DFT results

r2SCAN predicts that an isolated 2.97 nm thick (110) slab of AlOs (Pm-3m, no. 221) (thickness of 14 atomic planes) has a relaxed interlayer distance between layers 1 and 2 from the top of 2.118 angstrom, a relaxed interlayer distance between layers 2 and 3 from the top of 2.106 angstrom and a relaxed interlayer distance between layers 3 and 4 from the top of 2.120 angstrom.

r2SCAN predicts that an isolated 0.68 nm thick (11-20) slab of Ru (P63/mmc, no. 194) (5 atomic planes, ordered array of 5 O adatoms per nm² on the upper surface) (remark: magnetic here, unlike the bulk, perhaps spuriously) has a relaxed interlayer distance between layers 1 and 2 from the top of 1.201 angstrom, a relaxed interlayer distance between layers 2 and 3 from the top of 1.405 angstrom and a relaxed interlayer distance between layers 3 and 4 from the top of 1.341 angstrom.